BLYP predicts that CuPd5Au6In4 (Fmmm) (remark: doubtful: it includes the strain energy of another functional's geometry) has a ΔE_mix vs. Pmmm Pd3Au3In2 and Pmmm Cu3Au3In2 of 0.081 meV atom⁻¹.